Calculated properties

crystal	case	functional	remark	lg(r_net / s⁻¹) per site, competing pathways excluded, T = 150 °C	lg(r_net / s⁻¹) per site, competing pathways excluded, T = 250 °C	lg(r_net / s⁻¹) per site, competing pathways excluded, T = 350 °C
amorphous SiO2 with 4.1 OH per nm²	reaction O-H* + Ti(NMe2)4 → O-Ti(NMe2)3* + HNMe2 (Ti(NMe2)4 = tetrakis(dimethylamido)titanium) at a full inhibitor layer of acetic acid (bound by AcOH + OH* → C2H3O2* + H2O; 3.4 per nm²), 1.45 nm² cell, gas at 10 Pa	transition-state theory on HSE06-D3(BJ)//r²SCAN+rVV10	not checked against measurements; from a constrained structure, not a true saddle; one patch of a glass that a learned potential made; the slab has a lower form; with estimated vibrations	-11.9	-10.6	-9.7